{"compound": "TiBr4 adsorbed on α-cristobalite SiO2(101) with 4.9 single silanols per nm²", "system": "coverage 0.61 per nm², intact", "method": "r2SCAN+rVV10", "d_min(Ti_ads-O_surf) [angstrom]": 2.24, "minimum H-bond length, surface O-H···Br (H···acceptor distance) [angstrom]": 2.52, "maximum change in Br–Ti bond length upon adsorption [angstrom]": 0.077}